Calculated properties

We ran r2SCAN with spin–orbit coupling + Boltzmann transport on orthorhombic YCoSi2 in Cmcm (remark: the same calculation in r2SCAN missed its lab check) and found that its electrical resistivity due to phonon scattering at 295 K, current along a is 20.8 μΩ-cm, its electrical resistivity due to phonon scattering at 295 K, current along b is 73.7 μΩ-cm, its electrical resistivity due to phonon scattering at 295 K, current along c is 15.8 μΩ-cm and its ρph,avg at 295 K (average over directions) is 24.0 μΩ-cm.